Computed values

Task: estimate the PET-OMat-S (machine-learned potential) result for Co1 Mo4 Nb1 (F4̄3m) (remark: not the ground state).
Answer: longitudinal speed of sound in a polycrystal 5.185 km/s, transverse speed of sound in a polycrystal 2.159 km/s and elastic Debye temperature 285.7 K

Task: estimate the PET-OMat-S (machine-learned potential) result for As1 Co1 Fe1 (F4̄3m) (remark: doubtful: the cell is unstable against strain in DFT).
Answer: longitudinal speed of sound in a polycrystal 5.160 km/s, transverse speed of sound in a polycrystal 2.521 km/s and elastic Debye temperature 355.3 K

Task: estimate the SevenNet-0 (machine-learned potential) result for Al2 O1 Ti6 (Fm3̄m) (on the lattice of Ti6In2O).
Answer: longitudinal speed of sound in a polycrystal 5.744 km/s, transverse speed of sound in a polycrystal 2.558 km/s and elastic Debye temperature 339.7 K

Q: What does SevenNet-l3i5 (machine-learned potential) give for F3 Hg1 Tl1 (Pm3̄m)?
A: The longitudinal speed of sound in a polycrystal is 3.080 km/s, the transverse speed of sound in a polycrystal is 1.119 km/s and the elastic Debye temperature is 140.2 K.

Q: What does PET-OMat-S (machine-learned potential) give for Cd1 Ir2 Sc1 (Fm3̄m)?
A: The longitudinal speed of sound in a polycrystal is 4.058 km/s, the transverse speed of sound in a polycrystal is 1.831 km/s and the elastic Debye temperature is 239.3 K.

Q: What does HSE06 give for Ir1 Mn1 (P4/mmm)?
A: The longitudinal speed of sound in a polycrystal is 4.528 km/s, the transverse speed of sound in a polycrystal is 2.431 km/s and the elastic Debye temperature is 331.7 K.

Q: What does PET-OMat-S (machine-learned potential) give for Al8 Cu3 Ir1 (Pm3̄m)?
A: The longitudinal speed of sound in a polycrystal is 5.450 km/s, the transverse speed of sound in a polycrystal is 2.662 km/s and the elastic Debye temperature is 350.2 K.

Q: What does GGA-PBEsol give for Fe1 N1 Zr2 (P6₃/mmc)?
A: The longitudinal speed of sound in a polycrystal is 6.153 km/s, the transverse speed of sound in a polycrystal is 3.293 km/s and the elastic Debye temperature is 451.2 K.

Task: estimate the MACE-MPA-0 (machine-learned potential) result for Al2 As5 B2 In1 (P1) (P1 order with 63% unlike pairs).
Answer: longitudinal speed of sound in a polycrystal 4.902 km/s, transverse speed of sound in a polycrystal 2.581 km/s and elastic Debye temperature 314.6 K

Task: estimate the r²SCAN result for Al5 As5 In1 N1 (Pmm2).
Answer: longitudinal speed of sound in a polycrystal 5.906 km/s, transverse speed of sound in a polycrystal 3.328 km/s and elastic Debye temperature 398.4 K

Task: estimate the SevenNet-l3i5+D3(BJ) (machine-learned potential) result for Na3 Sb1 Te4 (I4̄3m).
Answer: longitudinal speed of sound in a polycrystal 1.797 km/s, transverse speed of sound in a polycrystal 0.501 km/s and elastic Debye temperature 55.10 K

Task: estimate the LDA result for L21 TiFe₂Ge.
Answer: longitudinal speed of sound in a polycrystal 7.246 km/s, transverse speed of sound in a polycrystal 4.100 km/s and elastic Debye temperature 603.9 K

Task: estimate the PET-OMat-S (machine-learned potential) result for NbPt2 (Fd-3m).
Answer: longitudinal speed of sound in a polycrystal 4.827 km/s, transverse speed of sound in a polycrystal 2.539 km/s and elastic Debye temperature 329.8 K

Q: What does optB88-vdW give for antiperovskite Ca3SnO (Pm-3m)?
A: The longitudinal speed of sound in a polycrystal is 5.731 km/s, the transverse speed of sound in a polycrystal is 3.606 km/s and the elastic Debye temperature is 419.7 K.

Q: What does GGA-PBEsol give for Co4 Fe1 Re3 (I4/mmm)?
A: The longitudinal speed of sound in a polycrystal is 5.915 km/s, the transverse speed of sound in a polycrystal is 3.235 km/s and the elastic Debye temperature is 472.6 K.

Q: What does SevenNet-l3i5 (machine-learned potential) give for Ge1 Ru3 (Pm3̄m)?
A: The longitudinal speed of sound in a polycrystal is 5.480 km/s, the transverse speed of sound in a polycrystal is 1.645 km/s and the elastic Debye temperature is 230.2 K.

Task: estimate the SevenNet-0 (machine-learned potential) result for Ga2 O1 Ti6 (Fm3̄m).
Answer: longitudinal speed of sound in a polycrystal 5.793 km/s, transverse speed of sound in a polycrystal 2.405 km/s and elastic Debye temperature 328.1 K

Task: estimate the PET-OMat-S (machine-learned potential) result for Heusler Co₂FeGa.
Answer: longitudinal speed of sound in a polycrystal 5.956 km/s, transverse speed of sound in a polycrystal 3.146 km/s and elastic Debye temperature 461.3 K

Q: What does MACE-MPA-0 (machine-learned potential) give for YAgCuSn (F-43m)?
A: The longitudinal speed of sound in a polycrystal is 3.555 km/s, the transverse speed of sound in a polycrystal is 1.355 km/s and the elastic Debye temperature is 167.8 K.

Q: What does SevenNet-l3i5 (machine-learned potential) give for ScTa3 (Fm-3m)?
A: The longitudinal speed of sound in a polycrystal is 3.496 km/s, the transverse speed of sound in a polycrystal is 0.960 km/s and the elastic Debye temperature is 122.1 K.

Q: What does PET-MAD-S 1.6 (machine-learned potential) give for CaAlCl6 (Fm-3m)?
A: The longitudinal speed of sound in a polycrystal is 5.324 km/s, the transverse speed of sound in a polycrystal is 3.000 km/s and the elastic Debye temperature is 313.0 K.

Task: estimate the MACE-MPA-0 (machine-learned potential) result for TaRuFeIn (F-43m).
Answer: longitudinal speed of sound in a polycrystal 5.310 km/s, transverse speed of sound in a polycrystal 2.825 km/s and elastic Debye temperature 376.9 K

Task: estimate the MACE-MPA-0 (machine-learned potential) result for Mn1 O8 Zn6 (Fm3̄m).
Answer: longitudinal speed of sound in a polycrystal 6.237 km/s, transverse speed of sound in a polycrystal 2.977 km/s and elastic Debye temperature 452.6 K

Task: estimate the r²SCAN result for Co1 Nb1 V4 (F4̄3m) (remark: doubtful).
Answer: longitudinal speed of sound in a polycrystal 5.987 km/s, transverse speed of sound in a polycrystal 2.801 km/s and elastic Debye temperature 389.0 K

Q: What does MACE-MPA-0 (machine-learned potential) give for TiFeCoGe (F-43m) (on the lattice of CrFeCoGe)?
A: The longitudinal speed of sound in a polycrystal is 6.986 km/s, the transverse speed of sound in a polycrystal is 3.493 km/s and the elastic Debye temperature is 513.2 K.

Task: estimate the PET-OMat-S (machine-learned potential) result for Fe1 Mn1 Nb1 Zr1 (F4̄3m).
Answer: longitudinal speed of sound in a polycrystal 5.832 km/s, transverse speed of sound in a polycrystal 3.010 km/s and elastic Debye temperature 405.9 K

Q: What does r²SCAN give for Mn1 Pd2 (Cmcm) (remark: not the ground state)?
A: The longitudinal speed of sound in a polycrystal is 4.378 km/s, the transverse speed of sound in a polycrystal is 1.737 km/s and the elastic Debye temperature is 237.3 K.

Q: What does PET-OMat-S (machine-learned potential) give for N1 Np1 (Fm3̄m)?
A: The longitudinal speed of sound in a polycrystal is 3.884 km/s, the transverse speed of sound in a polycrystal is 2.085 km/s and the elastic Debye temperature is 285.6 K.

Task: estimate the MACE-MPA-0 (machine-learned potential) result for Pu1 Zn2 (Fd3̄m).
Answer: longitudinal speed of sound in a polycrystal 3.298 km/s, transverse speed of sound in a polycrystal 1.742 km/s and elastic Debye temperature 216.9 K

Task: estimate the PET-MAD-S 1.6 (machine-learned potential) result for Ba1 In3 (Pm3̄m).
Answer: longitudinal speed of sound in a polycrystal 2.970 km/s, transverse speed of sound in a polycrystal 1.730 km/s and elastic Debye temperature 181.7 K

Q: What does SOGGA give for Pb7 Se8 Sn1 (Fm3̄m)?
A: The longitudinal speed of sound in a polycrystal is 3.400 km/s, the transverse speed of sound in a polycrystal is 1.907 km/s and the elastic Debye temperature is 208.7 K.

Q: What does MACE-MPA-0 (machine-learned potential) give for PdCu4Ag (F-43m)?
A: The longitudinal speed of sound in a polycrystal is 4.373 km/s, the transverse speed of sound in a polycrystal is 2.258 km/s and the elastic Debye temperature is 315.8 K.